DFT (r2SCAN) predicts that a B atom occupying a Si lattice site next to a P atom occupying a Si lattice site (B<sub>Si</sub>–P<sub>Si</sub>) in beta-silicon nitride (charge 0, C1 symmetry, local vibrational mode: the 5th highest of 6, in a phonon gap) (remark: its lab check passed, but had no case like this; may lie within the host's longitudinal optical band) has a harmonic vibrational frequency of 766 cm-1 and a harmonic local-mode frequency with boron-10 substituted for the defect's boron-11 atom of 776 cm-1.
DFT-PBEsol predicts that the band of the bend of OH bonded to Si (the highest in wavenumber of 4 such; one mode per cell) at the reacting site before the step O-H* + SiMe2(NMe2)2 → O-SiMe(NMe2)2* + CH4 on amorphous SiO<sub>2</sub> surface carrying 4.1 × 10¹⁴ OH/cm² (1.5 nm² cell) (remark: such values missed their lab check in r2SCAN+rVV10; one small patch, and a learned potential made the glass) has a harmonic frequency of 1176 cm-1.
DFT (r2SCAN) predicts that a Sr atom occupying a Hf lattice site next to an interstitial H atom (Sr<sub>Hf</sub>–H<sub>i</sub>) in HfZrO<sub>4</sub> (HZO) in Pc, monoclinic (polar orthorhombic phase, Hf and Zr in alternate (001) planes, charge -3, C1 symmetry, local vibrational mode: the 2nd highest of 3) has a harmonic vibrational frequency of 1247 cm-1 and an ω<sub>harm</sub> (defect H → D) of 906 cm-1.
RPBE at r2SCAN's lattice predicts that a Mg atom occupying an Al lattice site next to a N atom occupying an O lattice site (Mg<sub>Al</sub>–N<sub>O</sub>) in rhombohedral lanthanum aluminate in R-3c, rhombohedral (charge +3, C1 symmetry, local vibrational mode: the 2nd highest of 2 found about its light atoms, mainly a stretch of O-N) (remark: its lab check passed, but had no case like this; the defect has a further local mode, which wasn't calculated) has a harmonic vibrational frequency of 931 cm-1.